Crystal & Space group & Case & Functional & Remark & Result \\
\hline
m-hafnium oxide & - & vacancy–N complex (v$_{\mathrm{O}}$–N$_{\mathrm{O}}$), at O sites with 3 Hf neighbors (average 2.08 Å) and 3 Hf neighbors (average 2.08 Å), spin moment 0 μB in the +3 charge state and 1 μB in the +2 charge state, with the +2 charge state in a metastable structure & DFT (r2SCAN) & one charge is never the lowest (negative U); the host also self-traps holes; such barriers missed their lab check, and real ones can be far lower & classical capture barrier from the configuration-coordinate curves (hole capture at charge +2) 0.78 eV; Marcus capture barrier (hole capture at charge +2) 0.73 eV \\
α-cristobalite SiO2(101) with 4.9 single silanols per nm² & - & band of the O-H stretch of weakly hydrogen-bonded OH bonded to Hf and Si (mixed with the O-H stretch of hydrogen-bonded OH bonded to Si; one mode per cell) at the reacting site after the step O-HfCl3* + glycol → O-HfCl2(OCH2CH2OH)* + HCl (earlier: HfCl4 binds at O-H and loses Cl as HCl), 1.6 nm² cell & rev-vdW-DF2 & such values missed their lab check in r2SCAN+rVV10; the product may have lower forms & harmonic wavenumber 3545 cm-1 \\
TiN(100) slab, initially bare, with S surface coverage of 16.8 atoms per square nanometre & - & reaction H2S(g) → S(surface) + H2(g), 0.71 nm² surface cell & r2SCAN+rVV10 & not checked against measurements; a rebuilt layer, which a real surface needn't reach; the slab may be too thin & mean reaction energy (from zero up to this coverage) -0.12 eV \\
bixbyite-type In$_2$O$_3$(111) with 6.8 HCl per nm² adsorbed on the clean surface & - & removal of one surface atom as InCl3(g), 1.78 nm² surface cell & RPBE//r2SCAN+rVV10 & not checked against measurements; a rebuilt layer, which a real surface needn't reach; an upper bound & removal energy (at the easiest site found, with any ligands taken from the surface) 0.79 eV \\
ruthenium & P6$_3$/mmc & (0001) cleavage through a layer of substitutional Mn on Ru sites, 3.95 Mn atoms/nm² (1 per 4 primitive surface cells), charge-neutral supercell, cleaved between atomic layers 2.13 Å apart & PBEsol on rescaled r2SCAN geometries & the same calculation in r2SCAN missed its lab check & change in the relaxed work of separation per Mn atom (its segregation energy from the crystal to the new surface, negative if it embrittles) -0.10 eV; relative change in the relaxed work of separation (from the pure crystal's) -1.0 % \\
amorphous InGaZnO_x (In/Ga/Zn molar ratio 3/2/1) & - & O atom (bonded to 2 In and 1 Zn at 1.90 to 2.10 Å), melt-quench model no. 6, without defects & DFT (r2SCAN) & such values missed their lab check; a learned potential made the glass & quadrupole coupling C_Q of ¹⁷O 4.47 MHz; field-gradient asymmetry η 0.78 \\
V_P near the interface of pseudomorphic In$_{0.5}$Ga$_{0.5}$P on GaAs(001) & - & 3.5 Å from interface 1 on the In$_{0.5}$Ga$_{0.5}$P side, at a site with 2 Ga and 2 In nearest neighbours & hybrid DFT (HSE06) & one site in one model & net spin moment (charge state -1) 0.00 μB; shortest distance across the vacancy, Ga-In (charge state -1) 2.90 Å \\
bare In0.5Ga0.5As(110) & - & etch step (*AsH)(*Cl)GaCl2 → the surface without it + GaCl3(g) (GaCl3 leaving; once the site has reacted with 3 HCl), 1.46 nm² cell & HSE06-D3(BJ)//r2SCAN+rVV10 & not checked against measurements; no saddle was found; the alloy is an ordered stand-in & activation barrier 1.79 eV \\
Nb 4-mer on Si(111) with a complete CH$_3$ termination of one CH$_3$ on every top Si atom & - & - & r2SCAN+rVV10 & this method missed its lab check; reactions weren't searched for, so a lower one may exist & energy of a form that breaks surface bonds, relative to the lowest intact form -5.70 eV \\
alpha-alumina & - & H–Ga complex (H$_{\mathrm{i}}$–Ga$_{\mathrm{Al}}$), overall spin moment 1 μB when the defect charge is 0, 0 μB when it is -1 & HSE06 + one-dimensional multiphonon theory & one charge is never the lowest (negative U); other routes probably dominate; such values missed their lab check badly, and real capture can be far faster & direct multiphonon capture cross-section at 300 K (hole capture at charge -1) 5.9e-22 cm²; direct multiphonon capture cross-section at 150 K (hole capture at charge -1) 2.2e-22 cm²; direct multiphonon capture cross-section at 450 K (hole capture at charge -1) 3.1e-21 cm²; direct multiphonon capture coefficient at 300 K (hole capture at charge -1) 4.7e-15 cm³/s; activation energy of the capture cross-section near 300 K (hole capture at charge -1) 0.08 eV \\
W(110) (clean surface) & - & surface W atom (bonded to 10 W, and to I of the adsorbate; level with the adsorbate-free surface's top heavy atom; one of 2 alike) beside intact adsorbed EtI, surface concentration Γ = 0.88 nm⁻² & r2SCAN ΔSCF on r2SCAN+rVV10 geometries & its lab check passed, but had no case like this; at best metastable, as a reacted form is lower & core-level W 4f7/2 binding energy (from the Fermi level, calibrated to one measured line) 31.19 eV; core-level W 4f7/2 binding-energy shift (relative to the substrate's own line) -0.20 eV; initial-state part of the W 4f7/2 shift (relative to the substrate's own line) -0.04 eV; final-state (screening) part of the W 4f7/2 shift (relative to the substrate's own line) -0.16 eV \\
V_O–F complex near the m-HfO$_2$(001)/a-SiO$_2$ interface & - & 2.0 Å from interface 1 on the amorphous SiO$_2$ side & hybrid DFT (HSE06) & one site in one model; not checked against measurements & binding energy (positive if bound) relative to a free F atom (charge +1 before and after) 6.91 eV; binding energy (positive if bound) relative to a free F atom (Fermi level at the VBM of monoclinic HfO2) 2.65 eV; binding energy (positive if bound) relative to a free F atom (Fermi level at mid-gap of monoclinic HfO2) 5.49 eV \\
fluorinated m-ZrO$_2$(001) (7.5 bridging F nm⁻²) after exchange of 2.8 O nm⁻² for 2 F apiece & - & removal of one surface atom as ZrF4(g), 1.07 nm² surface cell & r2SCAN+rVV10 & not checked against measurements; a rebuilt layer, which a real surface needn't reach; an upper bound & removal energy (at the easiest site found, with any ligands taken from the surface) 4.69 eV \\
adsorbate-free amorphous InGaZnO$_4$ & - & etch step (*Br)(*O)2ZnBr → the surface without it + ZnBr2(g) (ZnBr2 leaving; once the site has reacted with 2 HBr), at the Zn that starts bonded to O at 1.92, O at 2.03, Br at 2.33 and Br at 2.63 Å, whose 1.92 Å bond breaks, whose 2.03 Å bond breaks, 1.16 nm² cell & r2SCAN+rVV10 & not checked against measurements; one patch of a glass that a learned potential made; other bonds change too & reaction energy (to the separated products) 2.26 eV; desorption energy of the gaseous product 1.64 eV \\
titanium aluminide & P4/mmm & helium trapped by the titanium vacancy, He coordination: 4 Ti + 8 Al & DFT (r2SCAN) & not checked against measurements; run without spin, though r2SCAN would give the crystal moments & binding energy of interstitial He to the vacancy (positive if they attract, without zero-point energy) 2.43 eV; binding energy of interstitial He to the vacancy (positive if they attract, with zero-point energy) 2.48 eV \\
hydroxylated hexagonal La2O3(0001), with 10.0 OH per nm² & - & Cl atom (bonded to Mo; accepting an H bond from O) of intact adsorbed MoO2Cl2, coverage 0.83 per nm² & HSE06 ΔSCF on r2SCAN+rVV10 geometries & not checked against measurements; one of several forms of this termination; the surface is metastable, as it has a lower form; partly dissociated, with a bond stretched by over 18%; a bond of the surface opens; a little less sure, as it converged slowly & core-level Cl 2p3/2 binding-energy shift (relative to Cl bonded to Mo in gaseous MoO2Cl2) -4.41 eV \\